Simulation summary

Q: What does r2SCAN + T-matrix give for W on In's site in ZnInGaO4 [R3m] (ordered model, charge +2, 1 unpaired electron) (remark: not checked against measurements; the defect's scattering is probably a little low; a charged defect's resonance can depend on the cell's size; leaves out scattering by the defect's spin or reorientation; the change in the bonds probably reaches beyond the atoms calculated; the real, disordered material conducts heat much less well)?
A: The lowest resonant phonon-scattering frequency (sharp or broad, from the scattering phase shifts) is 2.1 THz.

Q: What does HSE06 (partly with r2SCAN force constants) + T-matrix give for Cu incorporated on the Si sublattice (CuSi) in β-silicon carbide (neutral defect with 3 unpaired electrons) (remark: not checked against measurements; leaves out scattering by the defect's spin or reorientation; from a small supercell, whose images affect the defect strongly)?
A: The lowest resonant phonon-scattering frequency (sharp or broad, from the scattering phase shifts) is 5.2 THz.